Relaxed structures from a DFT study of Ca on Ga's site at the threading screw (c-type) dislocation in GaN (P63mc)

They can include metastable forms and reference structures, such as a clean host or a free molecule. Learned potentials proposed many of the starting structures, and made any amorphous part.

The defect in the dipole's cell (CaGa335N336, charge +1), relaxed in r2SCAN:
672
Lattice="17.5781 -19.2567 2.5678 20.6375 19.2567 -2.5087 0 0 10.3674" pbc="T T T"
N 15.38 13.302 -1.405
N 16.968 10.534 -1.346
N 23.314 10.562 -1.3
N 24.894 13.333 -1.287
N 20.141 10.551 -1.245
N 18.545 13.315 -1.195
N 21.721 13.325 -1.161
N 20.112 16.087 -0.95
N 23.29 16.095 -0.986
Ga 13.754 8.701 -0.922
Ga 26.521 8.735 -0.875
Ga 15.348 11.454 -0.81
Ga 15.352 5.954 -0.661
Ga 24.928 5.985 -0.664
Ga 16.946 8.704 -0.688
Ga 23.332 8.726 -0.662
Ga 24.923 11.478 -0.726
Ga 20.139 8.716 -0.598
Ga 18.537 11.46 -0.624
Ga 21.731 11.469 -0.596
Ga 16.931 14.214 -0.583
Ga 18.548 5.964 -0.511
Ga 21.739 5.977 -0.509
Ga 20.125 14.214 -0.463
Ga 23.317 14.222 -0.506
Ga 16.961 3.217 -0.33
Ga 20.15 3.225 -0.279
Ga 23.33 3.241 -0.34
N 4.26 3.234 -0.239
Ga 18.512 16.964 -0.247
Ga 21.697 16.966 -0.222
Ga 12.214 0.478 0.003
Ga 15.393 0.472 -0.015
Ga 18.575 0.473 0
Ga 21.749 0.483 0.009
Ga 24.899 0.515 -0.022
N 32.962 3.313 -0.029
N 7.5 3.223 0.076
Ga 2.638 2.286 0.242
N 9.304 0.323 0.283
Ga 23.385 -2.266 0.375
Ga 5.828 2.281 0.37
Ga 34.486 2.3 0.392
N 28.257 -3.165 0.469
Ga 13.833 -2.281 0.473
N 9.05 5.947 0.509
N 31.231 5.978 0.502
Ga 26.571 -2.248 0.61
Ca 31.291 1.914 0.582
N 29.469 3.289 0.722
N 10.619 8.7 0.693
N 29.656 8.746 0.75
Ga 24.979 -5.019 0.775
N 8.956 -3.146 0.78
N 10.731 3.214 0.822
N 7.43 -5.919 0.926
Ga 12.249 -5.031 0.903
Ga 10.652 -2.269 0.91
Ga 9.049 2.395 0.883
Ga 7.392 5.035 0.882
Ga 32.89 5.02 0.853
N 12.221 5.944 0.974
N 28.05 6.007 0.963
N 13.794 8.694 1.033
Ga 10.651 -7.77 1.146
Ga 26.566 -7.787 1.074
N 31.379 -3.159 1.122
N 26.478 8.75 1.079
N 15.392 11.438 1.143
Ga 28.154 -5.003 1.173
Ga 8.984 7.782 1.151
N 24.896 11.506 1.228
N 5.813 -3.162 1.323
N 15.375 5.922 1.295
N 24.902 5.96 1.289
N 16.967 8.686 1.266
N 23.314 8.724 1.292
N 18.556 11.461 1.329
Ga 29.74 -7.791 1.436
Ga 9.065 -4.991 1.365
N 13.801 3.144 1.435
N 26.474 3.174 1.365
Ga 10.582 5.037 1.396
Ga 29.701 5.042 1.366
N 18.555 5.933 1.444
N 21.732 5.947 1.445
N 20.141 8.705 1.355
N 21.726 11.481 1.356
N 16.979 14.219 1.368
N 23.307 14.256 1.448
Ga 7.477 -7.769 1.506
N 34.512 -3.158 1.508
Ga 29.765 -2.182 1.536
Ga 12.165 7.791 1.534
N 20.139 14.238 1.49
N 16.973 3.167 1.627
N 23.329 3.182 1.616
Ga 28.109 7.828 1.567
Ga 13.758 10.535 1.637
Ga 31.33 -5.032 1.665
N 7.173 -0.377 1.693
N 28.304 0.383 1.677
N 20.154 3.179 1.676
Ga 26.519 10.577 1.725
N 18.55 16.997 1.705
N 21.712 17.004 1.731
Ga 5.873 -5.034 1.791
N 4.165 -0.392 1.816
Ga 26.533 5.065 1.831
Ga 15.351 7.785 1.835
Ga 15.371 13.253 1.826
Ga 7.396 -2.273 1.898
N 1.018 -0.407 1.857
N 36.052 -0.402 1.918
N 32.813 -0.303 1.861
N 15.408 0.402 1.942
N 24.985 0.409 1.939
Ga 28.152 2.354 1.867
Ga 13.758 5.037 1.868
Ga 24.931 7.815 1.857
Ga 16.953 10.526 1.885
Ga 23.333 10.561 1.93
Ga 24.924 13.322 1.942
N 29.609 -0.233 2.011
N 12.244 0.322 1.966
N 18.588 0.42 1.956
N 21.778 0.424 1.965
Ga 18.548 7.791 1.994
Ga 21.741 7.804 2.003
Ga 20.142 10.545 1.985
Ga 18.546 13.283 2.032
Ga 32.897 -2.257 2.135
Ga 12.226 2.255 2.053
Ga 16.955 5.045 2.095
Ga 23.341 5.06 2.088
Ga 21.731 13.301 2.068
Ga 4.24 -2.283 2.198
N 2.623 2.349 2.197
Ga 20.15 5.052 2.161
Ga 23.315 16.057 2.241
N 15.446 -16.028 2.313
N 18.628 -16.023 2.257
N 17.013 -2.331 2.272
N 20.207 -2.324 2.255
N 23.411 -2.325 2.333
Ga 8.779 0.36 2.314
Ga 15.386 2.296 2.314
Ga 24.939 2.316 2.285
N 5.812 2.371 2.319
Ga 20.125 16.042 2.278
N 13.83 -2.345 2.426
Ga 18.568 2.302 2.393
Ga 21.752 2.309 2.394
N 34.42 2.364 2.366
N 17.01 -13.283 2.507
N 20.217 -13.286 2.515
N 18.612 -5.066 2.48
N 21.81 -5.063 2.527
N 18.611 -10.545 2.607
N 17.013 -7.802 2.628
N 20.213 -7.805 2.614
N 15.415 -5.07 2.579
N 26.645 -2.346 2.585
Ga 2.591 0.461 2.597
Ga 5.702 0.47 2.605
N 13.811 -13.25 2.666
N 23.428 -13.295 2.698
N 15.411 -10.532 2.687
N 21.817 -10.548 2.684
N 25.007 -5.055 2.73
Ga 13.855 -0.45 2.748
Ga 17.008 -0.449 2.695
Ga 20.185 -0.444 2.697
Ga 23.373 -0.435 2.721
Ga 26.574 -0.434 2.74
Ga 34.465 0.466 2.677
Ga 37.644 0.457 2.67
Ga 17.035 -16.976 2.811
N 13.81 -7.8 2.796
N 23.412 -7.804 2.751
N 7.432 5.038 2.836
N 32.844 5.106 2.823
N 25.015 -10.556 2.916
N 12.2 -10.522 2.918
N 12.223 -5.067 2.857
N 10.667 -2.357 2.879
Ga 31.378 0.613 2.889
N 8.979 2.228 2.853
N 31.144 2.472 2.888
N 26.599 -7.808 3.029
Ga 18.616 -3.198 2.972
Ga 21.8 -3.191 3.007
Ga 4.199 3.21 2.987
Ga 15.418 -14.219 3.128
Ga 18.607 -14.22 3.065
N 10.608 -7.756 3.103
N 28.197 -5.078 3.129
Ga 15.443 -3.204 3.061
Ga 10.806 -0.494 3.084
N 9.031 7.76 3.109
Ga 21.792 -14.222 3.154
Ga 17.015 -11.466 3.24
Ga 20.2 -11.465 3.242
Ga 17.027 -5.955 3.2
Ga 20.207 -5.951 3.177
Ga 24.994 -3.173 3.178
Ga 15.432 -8.707 3.343
Ga 18.613 -8.71 3.255
Ga 21.795 -8.708 3.32
Ga 23.387 -5.945 3.304
N 9.011 -4.972 3.327
Ga 12.296 -3.222 3.348
Ga 7.374 3.165 3.294
Ga 32.831 3.24 3.269
N 29.617 5.059 3.329
Ga 13.834 -11.451 3.395
Ga 23.382 -11.469 3.404
N 29.785 -7.804 3.392
Ga 13.85 -5.962 3.381
N 10.63 4.972 3.359
Ga 24.97 -8.715 3.533
N 7.433 -7.742 3.463
N 29.916 -2.493 3.466
N 12.205 7.753 3.491
N 28.062 7.815 3.523
Ga 12.238 -8.696 3.575
Ga 26.551 -5.961 3.593
N 31.416 -5.089 3.614
N 13.792 10.525 3.593
Ga 10.652 -11.461 3.694
Ga 10.652 -5.927 3.729
N 5.844 -4.972 3.749
Ga 28.18 -3.253 3.683
Ga 8.978 5.926 3.735
Ga 31.281 5.963 3.718
N 26.485 10.574 3.68
N 27.966 2.263 3.824
N 13.8 4.99 3.825
N 26.462 5.047 3.788
N 15.38 7.764 3.79
N 24.897 7.806 3.811
N 16.969 10.531 3.838
N 15.381 13.293 3.778
Ga 9.064 -8.687 3.91
Ga 28.149 -8.715 3.862
N 7.425 -2.155 3.858
Ga 29.661 3.223 3.946
N 18.556 7.778 3.947
Ga 10.572 8.697 3.921
N 20.143 10.548 3.938
N 23.314 10.563 3.884
N 24.894 13.333 3.897
Ga 29.751 -5.973 4.018
Ga 9.064 -3.158 3.992
N 12.253 2.191 4.001
Ga 10.605 3.168 4.046
N 16.97 5.012 4.049
N 23.308 5.039 4.042
N 21.728 7.793 3.955
Ga 29.702 8.729 3.977
N 18.553 13.303 3.985
N 21.723 13.323 4.023
N 32.995 -2.269 4.075
Ga 29.701 -0.725 4.12
N 20.143 5.026 4.114
Ga 7.475 -5.925 4.152
N 4.252 -2.23 4.153
N 24.872 2.281 4.237
Ga 12.163 5.942 4.202
Ga 28.104 5.987 4.18
N 20.118 16.08 4.233
N 23.291 16.094 4.197
N 15.387 2.25 4.268
N 18.56 2.265 4.347
N 21.727 2.274 4.347
Ga 13.754 8.699 4.262
Ga 26.519 8.737 4.309
Ga 31.398 -3.307 4.372
Ga 15.348 11.448 4.374
N 2.641 0.501 4.55
N 5.838 0.536 4.535
Ga 15.352 5.954 4.524
Ga 24.924 5.989 4.518
Ga 16.946 8.702 4.496
Ga 23.331 8.727 4.522
Ga 24.923 11.479 4.457
Ga 5.886 -3.176 4.551
N 16.971 -0.486 4.649
N 34.494 0.489 4.634
N 37.671 0.494 4.623
Ga 26.504 3.259 4.58
Ga 20.14 8.715 4.585
Ga 18.541 11.453 4.559
Ga 21.732 11.468 4.587
Ga 16.942 14.193 4.597
Ga 34.531 -3.238 4.725
N 13.761 -0.496 4.703
N 20.154 -0.482 4.65
N 23.308 -0.481 4.672
N 26.387 -0.484 4.696
Ga 13.761 3.211 4.663
Ga 18.547 5.964 4.673
Ga 21.736 5.978 4.674
Ga 20.127 14.209 4.72
Ga 23.318 14.221 4.677
N 17.004 -16.915 4.769
N 31.281 0.329 4.782
Ga 23.324 3.245 4.842
N 18.595 -3.223 4.927
Ga 7.473 -0.404 4.936
Ga 27.99 0.528 4.888
N 4.249 3.239 4.944
Ga 16.961 3.217 4.855
Ga 20.146 3.226 4.905
Ga 18.516 16.952 4.935
N 18.606 -14.174 5.019
N 15.386 -3.223 5.016
N 21.799 -3.224 4.963
N 10.426 -0.347 5.041
Ga 21.7 16.964 4.961
N 15.405 -14.173 5.085
N 21.805 -14.173 5.107
N 20.209 -5.964 5.131
N 25.005 -3.225 5.137
Ga 1.048 -0.461 5.087
Ga 4.242 -0.452 5.054
Ga 32.926 -0.532 5.091
Ga 36.082 -0.47 5.144
N 17.006 -11.438 5.194
N 20.209 -11.44 5.195
N 18.609 -8.701 5.208
N 17.003 -5.96 5.154
Ga 12.196 0.485 5.21
Ga 15.385 0.473 5.173
Ga 18.567 0.473 5.184
Ga 21.734 0.484 5.192
Ga 24.869 0.517 5.167
N 32.832 3.237 5.248
N 13.806 -11.426 5.35
N 15.405 -8.694 5.296
N 21.814 -8.709 5.274
N 13.792 -5.952 5.336
N 23.414 -5.969 5.26
N 12.156 -3.194 5.31
N 7.491 3.226 5.258
N 23.413 -11.461 5.358
N 9.239 0.42 5.407
Ga 2.627 2.289 5.424
Ga 15.404 -16.051 5.539
Ga 18.597 -16.049 5.486
N 12.198 -8.69 5.531
N 25.011 -8.727 5.49
Ga 17.006 -2.281 5.502
Ga 20.192 -2.278 5.483
N 26.607 -5.973 5.551
N 28.221 -3.202 5.64
Ga 23.374 -2.266 5.556
Ga 5.816 2.288 5.557
Ga 34.471 2.269 5.581
Ga 17.009 -13.299 5.736
Ga 20.192 -13.296 5.744
N 10.604 -11.444 5.652
N 10.587 -5.926 5.687
Ga 18.61 -5.033 5.71
Ga 13.822 -2.279 5.657
N 9.051 5.943 5.693
N 31.225 5.978 5.678
Ga 18.606 -10.543 5.837
N 28.196 -8.733 5.819
Ga 20.203 -7.788 5.843
Ga 15.426 -5.034 5.81
Ga 21.794 -5.031 5.756
Ga 26.548 -2.248 5.778
Ga 13.831 -13.288 5.885
Ga 23.377 -13.311 5.923
Ga 15.425 -10.539 5.918
Ga 21.792 -10.547 5.913
N 9.018 -8.687 5.867
Ga 17.019 -7.787 5.859
Ga 31.282 2.297 5.922
N 29.59 3.211 5.909
N 10.618 8.695 5.876
N 29.655 8.738 5.934
Ga 13.833 -7.786 6.026
Ga 23.386 -7.79 5.979
N 29.789 -5.963 5.975
Ga 24.972 -5.026 5.957
N 8.942 -3.141 5.967
N 10.734 3.212 6.018
Ga 24.975 -10.559 6.144
Ga 12.238 -10.537 6.145
N 7.427 -5.919 6.108
Ga 12.242 -5.024 6.087
Ga 10.631 -2.265 6.124
Ga 9.039 2.396 6.076
Ga 7.388 5.035 6.066
Ga 32.879 5.048 6.052
N 28.061 5.973 6.137
N 12.222 5.942 6.157
N 13.793 8.691 6.217
Ga 10.65 -7.768 6.33
Ga 26.56 -7.796 6.256
N 31.377 -3.175 6.303
Ga 8.982 7.778 6.335
N 26.484 8.737 6.263
N 15.393 11.429 6.327
Ga 28.135 -5.032 6.352
N 16.967 8.682 6.45
N 24.899 11.499 6.412
N 5.812 -3.162 6.508
N 26.505 3.172 6.541
Ga 29.712 5.041 6.53
N 15.374 5.918 6.48
N 24.907 5.954 6.474
N 20.143 8.701 6.539
N 23.316 8.72 6.476
N 18.56 11.451 6.512
N 21.728 11.478 6.541
N 16.99 14.191 6.55
Ga 29.739 -7.798 6.619
Ga 9.06 -4.99 6.55
N 13.799 3.137 6.624
Ga 10.583 5.036 6.586
N 18.555 5.931 6.628
N 21.734 5.945 6.629
N 23.309 14.253 6.632
Ga 7.476 -7.768 6.689
N 34.532 -3.191 6.679
Ga 29.69 -2.273 6.668
Ga 12.165 7.788 6.719
Ga 28.114 7.81 6.745
N 20.141 14.233 6.674
Ga 31.326 -5.047 6.85
N 16.973 3.165 6.812
N 23.335 3.183 6.799
Ga 13.757 10.531 6.822
N 7.164 -0.375 6.871
N 28.192 0.363 6.869
N 20.155 3.178 6.861
Ga 26.521 10.568 6.908
N 18.548 16.986 6.89
N 21.714 17.001 6.915
Ga 5.872 -5.033 6.974
N 1.024 -0.41 7.042
N 4.166 -0.391 7.004
N 32.921 -0.418 7.038
Ga 28.155 2.308 7.036
Ga 26.536 5.057 7.017
Ga 15.351 7.782 7.019
Ga 24.933 7.81 7.041
Ga 15.372 13.244 7.009
Ga 7.39 -2.26 7.086
N 36.072 -0.416 7.103
N 15.406 0.397 7.128
N 18.585 0.419 7.14
N 21.769 0.425 7.15
N 24.958 0.416 7.13
Ga 13.756 5.032 7.052
Ga 16.954 10.521 7.069
Ga 23.334 10.558 7.114
Ga 24.925 13.316 7.125
N 29.431 -0.324 7.23
N 12.233 0.292 7.158
Ga 12.23 2.229 7.245
Ga 18.549 7.789 7.178
Ga 21.742 7.802 7.187
Ga 20.145 10.54 7.17
Ga 18.553 13.27 7.218
Ga 32.919 -2.328 7.316
Ga 16.955 5.042 7.279
Ga 20.15 5.051 7.346
Ga 23.342 5.06 7.272
Ga 21.734 13.299 7.252
N 18.614 -16.021 7.441
Ga 4.241 -2.282 7.38
N 20.204 -2.325 7.439
N 2.624 2.35 7.38
Ga 23.317 16.054 7.425
N 15.405 -16.022 7.495
N 17.013 -2.333 7.456
N 23.403 -2.324 7.516
Ga 8.8 0.348 7.505
Ga 15.387 2.291 7.499
Ga 24.947 2.319 7.465
N 34.468 2.334 7.535
N 5.807 2.373 7.506
Ga 20.128 16.039 7.461
N 13.832 -2.358 7.608
Ga 18.569 2.301 7.577
Ga 21.755 2.31 7.577
N 17.003 -13.285 7.691
N 20.213 -13.285 7.698
N 18.611 -5.068 7.663
N 21.807 -5.064 7.711
N 13.798 -13.275 7.843
N 18.609 -10.547 7.79
N 17.012 -7.807 7.812
N 20.212 -7.807 7.797
N 15.417 -5.075 7.763
N 26.625 -2.346 7.76
Ga 2.595 0.462 7.782
Ga 5.712 0.47 7.788
Ga 31.359 0.452 7.792
N 23.425 -13.295 7.879
N 15.407 -10.543 7.871
N 21.815 -10.549 7.867
N 23.41 -7.806 7.934
N 25 -5.058 7.913
Ga 13.845 -0.461 7.928
Ga 17.006 -0.452 7.878
Ga 20.181 -0.444 7.881
Ga 23.361 -0.434 7.905
Ga 26.547 -0.431 7.898
Ga 34.487 0.44 7.876
Ga 37.653 0.453 7.852
N 31.264 2.352 7.937
Ga 17.016 -16.97 7.99
N 13.813 -7.81 7.979
N 12.231 -5.087 8.038
N 8.964 2.264 8.04
N 7.423 5.055 8.02
N 32.842 5.106 7.99
N 25.012 -10.562 8.099
N 12.2 -10.53 8.102
N 10.682 -2.421 8.079
Ga 18.604 -14.219 8.249
N 26.592 -7.821 8.212
Ga 15.446 -3.209 8.243
Ga 18.615 -3.2 8.156
Ga 21.796 -3.192 8.19
Ga 4.198 3.212 8.171
Ga 15.416 -14.222 8.318
Ga 21.788 -14.219 8.338
N 10.609 -7.766 8.287
N 28.173 -5.113 8.309
Ga 10.716 -0.539 8.279
N 9.031 7.764 8.293
Ga 17.015 -11.469 8.424
Ga 20.199 -11.465 8.425
Ga 18.612 -8.712 8.439
Ga 17.028 -5.959 8.384
Ga 20.205 -5.953 8.361
Ga 24.984 -3.175 8.358
Ga 32.916 3.225 8.437
Ga 15.432 -8.716 8.526
Ga 21.793 -8.709 8.504
Ga 23.382 -5.948 8.487
N 9.009 -4.992 8.509
Ga 12.308 -3.244 8.54
Ga 7.371 3.18 8.469
N 10.628 4.975 8.545
N 29.629 5.057 8.487
Ga 13.83 -11.461 8.579
Ga 23.379 -11.471 8.588
N 7.432 -7.75 8.646
N 29.782 -7.814 8.575
Ga 13.855 -5.974 8.564
N 29.864 -2.613 8.589
Ga 24.965 -8.722 8.718
N 12.205 7.753 8.676
N 28.066 7.808 8.701
Ga 12.24 -8.703 8.759
Ga 26.534 -5.98 8.781
N 31.413 -5.115 8.797
N 13.792 10.528 8.777
Ga 10.651 -11.461 8.881
Ga 10.656 -5.937 8.911
N 5.844 -4.98 8.932
Ga 28.129 -3.297 8.869
Ga 8.976 5.93 8.917
Ga 31.297 5.956 8.915
N 26.487 10.572 8.863
Ga 28.146 -8.721 9.046
N 7.429 -2.18 9.044
N 27.975 2.231 8.991
N 13.798 4.989 9.009
N 26.476 5.034 8.975
N 15.379 7.764 8.974
N 24.9 7.801 8.995
Ga 9.063 -8.693 9.094
N 18.556 7.778 9.131
N 21.729 7.793 9.14
Ga 10.573 8.7 9.104
Ga 29.743 -5.985 9.2
Ga 9.075 -3.179 9.166
Ga 29.673 -0.855 9.19
N 12.241 2.183 9.19
Ga 10.567 3.15 9.191
Ga 29.589 3.283 9.179
N 16.97 5.012 9.233
N 23.312 5.036 9.225
Ga 29.704 8.726 9.162
Ga 7.474 -5.934 9.336
N 33.011 -2.368 9.252
N 4.255 -2.234 9.336
N 20.145 5.026 9.298
N 24.884 2.278 9.417
Ga 12.16 5.939 9.384
Ga 28.107 5.992 9.382
N 15.386 2.25 9.452
N 18.563 2.266 9.531
N 21.734 2.273 9.53
Ga 31.377 -3.332 9.552
N 31.254 -0.003 9.627
Ga 5.886 -3.186 9.731
N 2.647 0.498 9.735
N 5.867 0.522 9.726
N 16.98 -0.487 9.833
N 20.166 -0.481 9.835
N 34.456 0.463 9.833
N 37.666 0.487 9.808
Ga 13.755 3.209 9.842
Ga 26.507 3.254 9.781
N 17.016 -16.918 9.946
Ga 34.547 -3.276 9.917
N 13.779 -0.503 9.887
N 23.333 -0.48 9.859
N 26.456 -0.471 9.872
N 18.601 -3.223 10.111
N 21.808 -3.222 10.147
Ga 7.507 -0.438 10.1
Ga 28.015 0.573 10.095
N 18.605 -14.174 10.203
N 15.395 -3.226 10.2
Ga 32.9 -0.623 10.217
Ga 4.252 -0.456 10.234
N 15.403 -14.177 10.273
N 21.803 -14.17 10.292
N 17.006 -5.961 10.338
N 20.212 -5.963 10.315
N 25.023 -3.214 10.321
Ga 1.049 -0.464 10.269
Ga 36.07 -0.476 10.327
N 10.498 -0.426 10.268
N 17.007 -11.439 10.377
N 20.209 -11.438 10.379
N 18.61 -8.701 10.392
N 23.419 -5.964 10.444
N 23.411 -11.453 10.542
N 13.807 -11.431 10.531
N 15.406 -8.697 10.48
N 21.815 -8.705 10.458
N 13.799 -5.959 10.52
N 12.179 -3.211 10.502
Ga 15.428 -16.059 10.726
Ga 18.603 -16.049 10.669
N 12.2 -8.693 10.715
N 25.014 -8.721 10.675
N 26.618 -5.96 10.741
Ga 17.012 -2.281 10.685
Ga 20.198 -2.277 10.667
N 10.606 -11.451 10.838
Ga 17.009 -13.299 10.921
Ga 20.191 -13.295 10.928
N 10.592 -5.93 10.87
Ga 18.612 -5.033 10.894
Ga 21.797 -5.029 10.94
Ga 18.606 -10.543 11.021
N 9.019 -8.69 11.05
N 28.197 -8.73 11.004
Ga 17.02 -7.788 11.043
Ga 20.204 -7.787 11.028
Ga 15.429 -5.036 10.993
Ga 13.829 -13.292 11.082
Ga 23.373 -13.302 11.108
Ga 15.425 -10.541 11.102
Ga 21.791 -10.543 11.097
Ga 13.835 -7.79 11.21
Ga 23.388 -7.787 11.164
N 29.793 -5.955 11.159
Ga 24.976 -10.554 11.328
Ga 12.24 -10.539 11.33
